Calculated properties

Q: What does a mean-field microkinetic model on rev-vdW-DF2 (worse than guessing on published processes) give for thermal atomic layer deposition of Rh on Rh(111) using RhH(CO)4, CH3CH2I and H2, pulsed in that order (doses: 10 Pa for 2 s then 100 Pa for 10 s then 100 Pa for 10 s, with 5 s purges) (remark: this model missed its lab check; the model has no sink for the precursor's carbon, so any that stays limits growth; no sign that the precursor is stable; the precursor may go on decomposing, so the real window may end far lower; the film may be impure)?
A: The maximum ALD window temperature in a 50–400 °C scan is 50 °C.

Task: estimate the a mean-field microkinetic model on optB88-vdW//rev-vdW-DF2 (worse than guessing on published processes) result for thermal ALD of Ru on Ru(0001) from Ru(acac)2(CO)2, then O2 (doses: 10 Pa for 2 s then 100 Pa for 10 s, with 5 s purges, acac: acetylacetonate) (remark: this model missed its lab check; the model has no sink for the precursor's carbon, so any that stays limits growth; no sign that the precursor is stable).
Answer: maximum ALD window temperature in a 50–400 °C scan 400 °C

Q: What does a mean-field microkinetic model on r²SCAN+rVV10//rev-vdW-DF2 (worse than guessing on published processes) give for thermal ALD, film: RhAl, starting surface: RhAl(110), mixed Al/Rh termination, pulse sequence: Rh(CH2CHCH2)3, Al(CH3)2Cl, H2 (doses: 10 Pa for 2 s then 100 Pa for 10 s then 100 Pa for 10 s, with 5 s purges) (remark: this model missed its lab check; the model has no sink for the precursor's carbon, so any that stays limits growth; no sign that the precursor is stable)?
A: The maximum ALD window temperature in a 50–400 °C scan is 400 °C.

Task: estimate the a mean-field microkinetic model on r²SCAN+rVV10//rev-vdW-DF2 (worse than guessing on published processes) result for thermal ALD of NiAl on Al/Ni-terminated NiAl(110) from Ni(CH2CHCH2)Cp, then AlI3, then H2 (doses: 10 Pa for 2 s then 100 Pa for 10 s then 100 Pa for 10 s, with 5 s purges) (remark: this model missed its lab check; the model has no sink for the precursor's carbon, so any that stays limits growth; no sign that the precursor is stable).
Answer: maximum ALD window temperature in a 50–400 °C scan 400 °C

Q: What does a mean-field microkinetic model on rev-vdW-DF2 (worse than guessing on published processes) give for thermal ALD of Ir on Ir(111) from Ir(Me-amd)(CO)2, then O2, then CH3OH (doses: 10 Pa for 2 s then 100 Pa for 10 s then 100 Pa for 10 s, with 5 s purges, Me-amd: N,N'-dimethylacetamidinate) (remark: this model missed its lab check; the model has no sink for the precursor's carbon, so any that stays limits growth; no sign that the precursor is stable; rests on which adsorbates are assumed to crowd each other; the precursor may go on decomposing, so the real window may end far lower; the film may be impure; by-products leave only because the model's crowding weakens their binding; near this end, the outcome rests on a by-product's vapour pressure, which is very unsure)?
A: The maximum ALD window temperature in a 50–400 °C scan is 300 °C.

Task: estimate the a mean-field microkinetic model on rev-vdW-DF2 (worse than guessing on published processes) result for thermal ALD of CoAl on Al/Co-terminated CoAl(110) from Co(iPr-amd)2, then Al(CH3)2Cl, then H2 (doses: 10 Pa for 2 s then 100 Pa for 10 s then 100 Pa for 10 s, with 5 s purges, iPr-amd: N,N'-diisopropylacetamidinate) (remark: this model missed its lab check; the precursor already loosens a ligand as it lands; the model has no sink for the precursor's carbon, so any that stays limits growth; no sign that the precursor is stable; the precursor may go on decomposing, so the real window may end far lower; the film may be impure).
Answer: maximum ALD window temperature in a 50–400 °C scan 400 °C

Task: estimate the a mean-field microkinetic model on optB88-vdW//rev-vdW-DF2 (worse than guessing on published processes) result for thermal ALD of Mo on Mo(321) from Mo(C6H6)2, then O3 (doses: 10 Pa for 2 s then 100 Pa for 10 s, with 5 s purges) (remark: this model missed its lab check; every site acts as a step edge in the model; the precursor already loosens a ligand as it lands; the model has no sink for the precursor's carbon, so any that stays limits growth; no sign that the precursor is stable; saturation is unsure, as dense layers rebuild the surface).
Answer: maximum ALD window temperature in a 50–400 °C scan 400 °C

Task: estimate the a mean-field microkinetic model on r²SCAN+rVV10//rev-vdW-DF2 (worse than guessing on published processes) result for TiSi2 growth on the Si-terminated (111) surface of C54-phase TiSi2 by thermal ALD (TiF4 first, Si2H6 second) (doses: 10 Pa for 2 s then 100 Pa for 10 s, with 5 s purges) (remark: this model missed its lab check; some by-products' volatility is assumed; saturation is unsure, as dense layers rebuild the surface; a dose's limit may be the assumed depth at some temperatures; near this end, the outcome rests on a by-product's vapour pressure, which is very unsure).
Answer: maximum ALD window temperature in a 50–400 °C scan 400 °C

Task: estimate the a mean-field microkinetic model on rev-vdW-DF2 (worse than guessing on published processes) result for Ni(tmeda)Cl2/SiH2Cl2 thermal ALD of NiSi2 on Si-terminated NiSi2(111) (doses: 10 Pa for 2 s then 100 Pa for 10 s, with 5 s purges, tmeda: tetramethylethylenediamine) (remark: this model missed its lab check; growth from the precursor alone may be false; the model has no sink for the precursor's carbon, so any that stays limits growth; no sign that the precursor is stable; some by-products' volatility is assumed; saturation is unsure, as dense layers rebuild the surface; rests on which adsorbates are assumed to crowd each other; a dose's limit may be the assumed depth at some temperatures).
Answer: maximum ALD window temperature in a 50–400 °C scan 400 °C

Q: What does a mean-field microkinetic model on r²SCAN+rVV10//rev-vdW-DF2 (worse than guessing on published processes) give for thermal ALD of PtSi on Si-terminated PtSi(011) (b < a < c setting) using PtCl2(CO)2 followed by Si3H8 (doses: 10 Pa for 2 s then 100 Pa for 10 s, with 5 s purges) (remark: this model missed its lab check; growth from the precursor alone may be false; the model has no sink for the precursor's carbon, so any that stays limits growth; no sign that the precursor is stable; some by-products' volatility is assumed; saturation is unsure, as dense layers rebuild the surface; a dose's limit may be the assumed depth at some temperatures)?
A: The maximum ALD window temperature in a 50–400 °C scan is 400 °C.